Calculated properties

* Ge8S3Se5 [P1], neutral missing Ge atom (site 6 of 6), pure-element reservoirs, 32-atom supercell: MACE-MPA-0 (machine-learned potential) (remark: doubtful: it includes the strain energy of another functional's geometry) formation energy 0.55 eV